FeNi7 [P4/mmm], neutral Ni vacancy (site 3 of 3), 32-atom cell, Fe-rich by DFT (PBEsol) => defect formation energy 1.45 eV
trigonal SnSi3O8 [P3m1] by MS2 => formation energy per atom -2.45 eV/atom
orthorhombic Pd4Cu5 [Immm], neutral Pd vacancy (V_Pd), 27-atom cell, Cu-rich by hybrid DFT (HSE06) (remark: doubtful: it includes the strain energy of another functional's geometry) => defect formation energy 1.07 eV
tetragonal Pd9GaSn2 [I4mm] by r2SCAN+SOC => electronic density of states near the Fermi level (within about 0.4 eV) 0.380 states/eV per atom
orthorhombic La3Ir3Ga2(010) surface [Cmcm], 11.8 Å film by DFT (r2SCAN) => electronic density of states near the Fermi level (within about 0.2 eV) 0.522 states/eV per atom
rhombohedral Cs2Rb2HgBi2(11-20) surface [R-3m], 6.4 Å film by DFT (r2SCAN) => surface energy γ 0.17 J/m2
wurtz-stannite MgCu2SiSe4, Fe replacing Mg (Fe_Mg), 1 in 8 by M08-SO => total magnetic moment per cell 4 Bohr magnetons, largest local magnetic moment (spin contribution) 3.674 Bohr magnetons
L12-ordered CoPt3, Ti replacing Co (Ti_Co), 11.1% Ti by hybrid DFT (HSE06) => electronic density of states near the Fermi level (within about 0.4 eV) 0.558 states/eV per atom, spin polarization around the Fermi energy 1.74 %, total magnetic moment per cell 26.5 Bohr magnetons, largest local magnetic moment (spin contribution) 2.525 Bohr magnetons
monoclinic Hf5TaC6(010) surface [C2/m], 14.6 Å film by DFT (PBEsol) => electronic density of states near the Fermi level (within about 0.2 eV) 0.287 states/eV per atom
Sr2Au [Pnnm], (001) surface, 6.7 Å film by DFT (r2SCAN) => surface energy γ 0.55 J/m2
cubic HfRhNiSn(110) surface [F-43m], 6.7 Å film by r2SCAN+rVV10 => workfunction 4.17 eV
tetragonal BaCu2O2 [I41/amd], Sr replacing Ba (Sr_Ba), 1 in 6 by DFT (r2SCAN) => unit cell dimension a 5.684 Å, c lattice constant 10.01 Å, average distance from the dopant site to its 6 nearest neighbors 2.634 Å, relative change in volume per atom -1.917 %
orthorhombic Ca2PF(010) surface [Pmmn], 4.2 Å film by DFT (PBEsol) => conduction band minimum below the vacuum level 1.95 eV
monoclinic PdSeO3 (palladium(II) selenite) [C2/m], free-standing 2D crystal, 3 layers by hybrid DFT (HSE06) => valence band maximum below the vacuum level 6.22 eV
hexagonal ScGaAlN3 [P63mc], neutral Sc antisite on the Ga site (Sc_Ga), 36-atom cell by DFT (PBEsol) => calculated largest gap near E_F 3.022 eV, calculated HOMO-LUMO gap 3.022 eV
tetragonal Nb3Mo2 [I4/mmm] by hybrid DFT (HSE06) => electronic density of states near the Fermi level (within about 0.4 eV) 0.711 states/eV per atom
tetragonal Ce2TeSeCl2 [P4mm] by SevenNet-l3i5 (machine-learned potential) => volume per atom 26.2 Å³ per atom
triclinic Ru7SSi8 [P1], close pair by DFT (PBEsol) (remark: doubtful: a label or description may not fit the structure that was computed) => energy of the pair relative to the two isolated defects -0.701 eV
BeCdO2 [I-42d], (110) surface, 8.2 Å film by HSE03 => calculated band gap 2.87 eV
hexagonal HfAgZn(10-10) surface [P-62m], 6.7 Å film by hybrid DFT (HSE06) => calculated band gap 0.00 eV
orthorhombic SmSeO3Cl [Pnma] by DFT (PBEsol) => formation energy per atom -1.89 eV/atom
Ni6ZnSn [P-6m2], neutral Zn-on-Ni antisite (site 1 of 2), 24-atom cell by r2SCAN+rVV10 (remark: doubtful) => spin polarization around the Fermi energy -23.51 %, total magnetic moment per cell 2.319 Bohr magnetons
monoclinic PdIn [C2/m], Hg replacing In (Hg_In) (next to 5 In and 6 Pd), 1 in 15 by HISS => electronic density of states near the Fermi level (within about 0.4 eV) 0.295 states/eV per atom
ZrSnS4, free-standing 2D crystal by DFT (r2SCAN) => calculated largest gap near E_F 0.668 eV, calculated HOMO-LUMO gap 0.668 eV
tetragonal FePt2(101) surface [I4/mmm], 13.2 Å film by PBEsol+DMFT => calculated band gap 0.00 eV
monoclinic ZnCd2Hg2Se2Te3 [Cm] by hybrid DFT (HSE06) => calculated band gap 0.77 eV
hexagonal MgFe6P4 [P-6m2], O replacing P (O_P) (6-fold site), 1 in 12 by DFT (PBEsol) => electronic density of states near the Fermi level (within about 0.4 eV) 1.032 states/eV per atom, spin polarization around the Fermi energy -16.89 %, total magnetic moment per cell 6.335 Bohr magnetons, largest local magnetic moment (spin contribution) 1.239 Bohr magnetons
tetragonal ZnCdSn2Sb4 [I-4] by sX-LDA => volume per atom 32.0 Å³ per atom
TaPt2 [Immm] by DFT (PBEsol) => electronic density of states near the Fermi level (within about 0.4 eV) 0.510 states/eV per atom
AlB2-type NbB2 [P6/mmm], Pt substituting for Nb, 1 in 8 by OFR2 => electronic density of states near the Fermi level (within about 0.4 eV) 0.308 states/eV per atom
tetragonal Ba8Sb5Te [I-4], neutral Sb vacancy (V_Sb) (site 2 of 2), 28-atom cell by hybrid DFT (HSE06) (remark: doubtful: the average over energy may be far from the value at the Fermi level itself, and can even change the other way) => electronic density of states near the Fermi level (within about 0.4 eV) 0.100 states/eV per atom
tetragonal MgZr4Rh5(110) surface [P4/mmm], 9.2 Å film by DFT (PBEsol) => surface energy γ 1.62 J/m2